First-principles data

Cs2ThCl6 [P-3m1]
functional: DD-r2SCANH with spin-orbit coupling
excess of the least direct gap over the band gap by DD-r2SCANH: 0.00 eV

Si2(CN2)N2 [Aea2]
functional: DD-r2SCANH
excess of the least direct gap over the band gap by DD-r2SCANH: 0.06 eV

NaMoO2 [P-1]
functional: DD-r2SCANH with spin-orbit coupling
excess of the least direct gap over the band gap by DD-r2SCANH: 0.11 eV

B5SeS4 [C2/m]
functional: DD-r2SCANH with spin-orbit coupling
excess of the least direct gap over the band gap by DD-r2SCANH: 0.04 eV

Be4ReN5 [Cc]
functional: DD-r2SCANH with spin-orbit coupling
excess of the least direct gap over the band gap by DD-r2SCANH: 0.12 eV

β-zinc metaphosphate
functional: DD-r2SCANH with spin-orbit coupling
excess of the least direct gap over the band gap by DD-r2SCANH: 0.01 eV

LiGaB2O5 [Pna21]
functional: DD-r2SCANH with spin-orbit coupling
excess of the least direct gap over the band gap by DD-r2SCANH: 0.02 eV

LuMoO4(OH) [C2/c]
functional: DD-r2SCANH with spin-orbit coupling
excess of the least direct gap over the band gap by DD-r2SCANH: 0.00 eV

Li4Pt5O12 [P-1]
functional: DD-r2SCANH with spin-orbit coupling
excess of the least direct gap over the band gap by DD-r2SCANH: 0.02 eV

Bi2Si2O7 [P21/m]
functional: DD-r2SCANH with spin-orbit coupling
excess of the least direct gap over the band gap by DD-r2SCANH: 0.26 eV

cubic potassium hexabromotellurate
functional: DD-r2SCANH with spin-orbit coupling
excess of the least direct gap over the band gap by DD-r2SCANH: 0.36 eV

Sr2Lu2Hg3O8 [R-3m]
functional: DD-r2SCANH with spin-orbit coupling
excess of the least direct gap over the band gap by DD-r2SCANH: 0.15 eV

potassium triselenide [Cmc21]
functional: DD-r2SCANH with spin-orbit coupling
excess of the least direct gap over the band gap by DD-r2SCANH: 0.10 eV

Cu2PtCl6 [R-3]
functional: DD-r2SCANH with spin-orbit coupling
excess of the least direct gap over the band gap by DD-r2SCANH: 0.16 eV

B2AsP [I-42d]
functional: DD-r2SCANH with spin-orbit coupling
excess of the least direct gap over the band gap by DD-r2SCANH: 0.21 eV

RbHgCl3 [P4/mmm]
functional: DD-r2SCANH with spin-orbit coupling
excess of the least direct gap over the band gap by DD-r2SCANH: 1.31 eV

KBe2(BO3)F2 [R32]
functional: DD-r2SCANH
excess of the least direct gap over the band gap by DD-r2SCANH: 0.00 eV

Ag2CuPS4 [Pmn21]
functional: DD-r2SCANH with spin-orbit coupling
excess of the least direct gap over the band gap by DD-r2SCANH: 0.00 eV

spinel cadmium indium selenide [Fd-3m]
functional: DD-r2SCANH with spin-orbit coupling
excess of the least direct gap over the band gap by DD-r2SCANH: 0.08 eV

NaLiO [P4/nmm]
functional: DD-r2SCANH
excess of the least direct gap over the band gap by DD-r2SCANH: 0.00 eV

Sr3SiO3 [I-42m]
functional: DD-r2SCANH with spin-orbit coupling
excess of the least direct gap over the band gap by DD-r2SCANH: 0.00 eV

LuSF [R-3m]
functional: DD-r2SCANH with spin-orbit coupling
excess of the least direct gap over the band gap by DD-r2SCANH: 1.02 eV

CuBe2AlSe4 [Pc]
functional: DD-r2SCANH with spin-orbit coupling
excess of the least direct gap over the band gap by DD-r2SCANH: 0.00 eV

CsYS2 [P63/mmc]
functional: DD-r2SCANH with spin-orbit coupling
excess of the least direct gap over the band gap by DD-r2SCANH: 0.67 eV